Simulation summary

TiTaW (space group P3m1), Mn at the Ta position, 1 of 9 replaced by HISS -> electronic DOS in a window of about ±0.4 eV centered on the Fermi energy 0.673 states/eV per atom
ScBiRu2O6 (space group R3), Hf at the Sc position, 1 of 4 replaced by r2SCAN+SOC (remark: doubtful: the average over energy may be far from the value at the Fermi level itself, and can even change the other way) -> electronic DOS in a window of about ±0.4 eV centered on the Fermi energy 0.553 states/eV per atom
FeCo2 (space group P4/mmm) by r2SCAN+rVV10 -> electronic DOS in a window of about ±0.4 eV centered on the Fermi energy 0.647 states/eV per atom, spin polarization around the Fermi energy -58.90 %, largest single-site spin moment (m_max) 3.021 Bohr magnetons
FeCo5Ga6 (space group C2/m), Si at the Ga position (next to 6 Co and 2 Fe), 1 of 12 replaced by r2SCAN+SOC -> electronic DOS in a window of about ±0.4 eV centered on the Fermi energy 0.471 states/eV per atom
Nb2W5C2N5 (space group P-6m2), Zr at the W position (site 1 of 3), dopant: Zr, 6.67% by MGGAC -> electronic DOS in a window of about ±0.4 eV centered on the Fermi energy 0.297 states/eV per atom
ordered Sn0.25Ge0.3125Si0.4375 (space group Cm), P at the Si position (site 1 of 7), 1 of 14 replaced by HSE06 -> electronic DOS in a window of about ±0.4 eV centered on the Fermi energy 0.149 states/eV per atom
Ti5Se4 (space group I4/m), Sn at the Ti position (7-fold site), 1 of 15 replaced by r2SCAN+D3(BJ)+SOC -> electronic DOS in a window of about ±0.4 eV centered on the Fermi energy 0.654 states/eV per atom
TiNiAl5 (space group R3m), Cd substituting for Al (site 5 of 5), 1 in 20 by optB86b-vdW -> electronic DOS in a window of about ±0.4 eV centered on the Fermi energy 0.549 states/eV per atom
Pt2Si (diplatinum silicide) (space group P31m), Cr at the Si position (site 1 of 2), 1 of 9 replaced by PBEsol+SOC -> electronic DOS in a window of about ±0.4 eV centered on the Fermi energy 0.382 states/eV per atom, total magnetic moment per cell 2.219 Bohr magnetons, largest single-site spin moment (m_max) 2.235 Bohr magnetons, maximum magnitude of the site-projected orbital moment 0.201 Bohr magnetons
FeAl6Ge2 (space group P31m), As at the Ge position, 1 of 12 replaced by HSE06 (remark: doubtful: the cells may differ in a second way, such as a distortion that only some of them made, so their differences needn't come from the stated change) -> electronic DOS in a window of about ±0.4 eV centered on the Fermi energy 0.200 states/eV per atom
TiMoSe4 (space group Cm), neutral Se-on-Mo antisite, 36-atom cell by TM -> electronic DOS in a window of about ±0.4 eV centered on the Fermi energy 0.473 states/eV per atom
TiTaCo5Pt (space group Pmm2), vanadium at the Ta position, 1 of 4 replaced by PBEsol -> electronic DOS in a window of about ±0.4 eV centered on the Fermi energy 1.058 states/eV per atom